{"compound": "tetragonal In1 La2 Pt3 Si4", "space_group": "No. 115", "method": "r2SCAN", "mean interband ε2 from 800 to 2500 nm": 21}
{"compound": "Zr3Ga4", "space_group": "Cmcm", "method": "r2SCAN", "mean interband ε2 from 800 to 2500 nm": 25}
{"compound": "cubic Hf1 S8 Y6", "space_group": "No. 225", "method": "r2SCAN", "mean interband ε2 from 800 to 2500 nm": 14}
{"compound": "Zr3NiBi", "space_group": "P21/m", "method": "r2SCAN", "mean interband ε2 from 800 to 2500 nm": 40}